crystal  symmetry  method  result
NiCu7  Fm-3m  PET-OMat-S (machine-learned potential)  average volume per atom 12 Å³ per atom
HfZrRuN₃  P-3m1  MACE-MPA-0 (machine-learned potential)  ΔEf -1.0 eV/atom